hybrid DFT (HSE06) gives a Ga$_\text{Al}$ center in α-Al$_2$O$_3$ in No. 167 (charge -1, spin 1/2, about C3 symmetry, nucleus: Al with 6 O at 1.85 to 1.99 Å, 3.37 Å from the atom with the most spin, mean of 3 alike) (remark: this charge is never the stable one) a quadrupole coupling eQVzz/h of ²⁷Al of -5.34 MHz, a field-gradient asymmetry η of 0.29, a net spin on the atom (in its Voronoi cell) of 0.002 electrons and a net s spin on the atom (in its PAW sphere) of 0.001 electrons.